DFT results

r2SCAN+SOC predicts that Mg2S2Te3Zn3 (#160) (remark: doubtful: it includes the strain energy of another functional's geometry) has a formation energy of -0.9 eV/atom.
SevenNet-l3i5 (machine-learned potential) gives Ti2InS (R3m) a formation energy of -0.8 eV/atom.